| compound | space group | system | functional | remark | result | experimental value |
|---|---|---|---|---|---|---|
| ordered Sn0.5Si0.5O2 | Pmma, #51 | - | revPBE | - | average electron effective mass 0.52 m_e | - |
| ZnTe | P63/mmc | - | LDA | - | heat of formation -0.16 eV/atom | ZnTe (zincblende, F-43m): formation enthalpy = -119.2 kJ/mol (298 K) |
| AlBNP | P3m1 | - | revTPSS | - | electronic density of states near the Fermi level (within about 0.2 eV) 0.124 states/eV per atom | - |
| CSi3 | R3m, #160 | - | r2SCAN+rVV10 | doubtful: it includes the strain energy of another functional's geometry | heat of formation 0.27 eV/atom | - |
| Sr5Bi3 | P6_3/mcm, #193 | +0.75% uniaxial strain along [1-100] | PBEsol | - | electronic density of states near the Fermi level (within about 0.4 eV) 0.329 states/eV per atom; strain energy Es 0.403 meV per atom; uniaxial tensile stress (negative in compression) 0.482 GPa | - |
| ordered Hf0.25Zr0.75N | R-3m, #166 | - | PET-MAD-S 1.6 (machine-learned potential) | - | elastic constant C44 168.8 GPa | - |
| CsKH6PbO6 | R3, #146 | - | SCAN | - | volume per atom 12.0 Å³/atom | - |
| Hf2ZrCr2N5 | R3m, #160 | - | MACE-MPA-0 (machine-learned potential) | - | volume per atom 10.6 Å³/atom | - |